Computed values

Q: What does harmonic transition-state theory on r²SCAN+rVV10//rev-vdW-DF2 give for Al(CH3)Cl(a) → AlCl(a) + CH3(a) on the tungsten (110) surface (remark: the same calculation in rev-vdW-DF2 missed its lab check on barriers; a bond is so stretched that an adsorbate may be little more than its pieces; the barrier may be far too high, as the path may not begin at the reactant's lowest pose)?
A: The log10 of the forward rate coefficient in s⁻¹ at 200 °C is 5.5, the log10 of the forward rate coefficient in s⁻¹ at 300 °C is 6.7 and the log10 of the forward rate coefficient in s⁻¹ at 400 °C is 7.5.

Q: What does B2GP-PLYP-D3(BJ)//ωB97X-D3(BJ) give for H⁻ formation from gaseous HN3 by electron-induced ion-pair dissociation, leaving NNN⁺ (parent molecule: hydrazoic acid) (remark: not checked against measurements; spin-contaminated)?
A: The thermodynamic threshold energy at 0 K is 14.52 eV.